Computed values

[r²SCAN+rVV10] S-covered (11.5 per nm²) rearranged C54-TiSi₂(001), starting from the bare surface, reaction 1/2 S2(g) → S(surface), cell area 1.57 nm² (remark: not checked against measurements; a rebuilt layer, which a real surface needn't reach): mean reaction energy between zero coverage and this coverage = -2.18 eV, coverage-averaged reaction energy, 7.7 nm⁻² → this coverage = -1.43 eV
[r²SCAN+rVV10] initially bare Rh(100), after adsorbing 7.0 I per nm², reaction 1/2 I2(g) → I(surface), 1.15 nm² cell (remark: this method missed its lab check; its electronic state is in doubt; r2SCAN+rVV10's magnetism here may be an artefact): mean reaction energy between zero coverage and this coverage = -2.40 eV, coverage-averaged reaction energy, 3.5 nm⁻² → this coverage = -1.79 eV
[r²SCAN+rVV10] initially bare ZrN(100), after adsorbing 9.5 Br per nm², reaction 1/2 Br2(g) → Br(surface), 0.84 nm² cell (remark: not checked against measurements): mean reaction energy between zero coverage and this coverage = -2.45 eV, coverage-averaged reaction energy, 7.2 nm⁻² → this coverage = -1.65 eV
[r²SCAN+rVV10] initially bare Ag(111), after adsorbing 6.9 Br per nm², reaction Br(g) → Br(surface), 0.86 nm² cell (remark: this method missed its lab check; a rebuilt layer, which a real surface needn't reach): mean reaction energy between zero coverage and this coverage = -2.86 eV
[rev-vdW-DF2//r²SCAN+rVV10] clean Ir(100) surface after uptake of 6.8 I atoms/nm², reaction HI(g) → I(surface) + 1/2 H2(g), cell area 1.18 nm² (remark: r2SCAN+rVV10 missed its lab check): mean reaction energy between zero coverage and this coverage = -1.87 eV
[RPA@PBEsol//r²SCAN+rVV10] 4H-SiC(000-1), with one H on each top C atom, after adsorbing 2.0 H per nm², reaction 1/2 H2(g) → H(surface), 0.98 nm² cell (remark: r2SCAN+rVV10 missed its lab check on metals; a rebuilt layer, which a real surface needn't reach; on the hexagonally stacked one of this polytype's two terraces): mean reaction energy between zero coverage and this coverage = 0.39 eV
[RPBE//r²SCAN+rVV10] GaN(101̄0) surface carrying 6.1 adsorbed chlorine atoms per nm², with no adsorbates beforehand, reaction 1/2 Cl2(g) → Cl(surface), cell area 0.99 nm² (remark: not checked against measurements; a rebuilt layer, which a real surface needn't reach): mean reaction energy between zero coverage and this coverage = -1.18 eV, coverage-averaged reaction energy, 4.1 nm⁻² → this coverage = -1.36 eV
[rev-vdW-DF2//r²SCAN+rVV10] initially unpassivated silicon (111), 2×2 adatom model with rest atoms, after adsorbing 15.6 chlorine atoms per nm², reaction Cl(g) → Cl(surface), cell area 1.53 nm² (remark: r2SCAN+rVV10 missed its lab check on metals; a rebuilt layer, which a real surface needn't reach): mean reaction energy between zero coverage and this coverage = -3.30 eV